Computed values

Ag_Si in silicon (charge +1, spin 1, about Cs symmetry) was studied in r2SCAN on HSE06 geometries (remark: the ground state is unsure), where its integrated spin density summed over all Ag sites equals 0.29 electrons and its integrated spin density summed over all Si sites equals 1.71 electrons.
Within DD-PBE0 on HSE06 geometries, Ag on C's site in C [Fd-3m] (charge 0, spin 3/2, about Td symmetry) is found to have an integrated spin density summed over all Ag sites of 0.53 electrons and an integrated spin density summed over all C sites of 2.47 electrons.
Ag on Ti's site in rutile TiO2 [P42/mnm] (charge 0, spin 1/2, about D2h symmetry) was studied in DD-PBE0 on HSE06 geometries (remark: this charge is never the stable one), where its integrated spin density summed over all Ag sites equals 0.38 electrons, its integrated spin density summed over all O sites equals 0.53 electrons and its integrated spin density summed over all Ti sites equals 0.10 electrons.
A Va_Zn-Ag_Zn pair in zinc(II) oxide (charge -2, spin 1/2, about Cs symmetry) was studied in PBEsol on HSE06 geometries, where its integrated spin density summed over all Ag sites equals 0.34 electrons, its integrated spin density summed over all O sites equals 0.57 electrons and its integrated spin density summed over all Zn sites equals 0.09 electrons.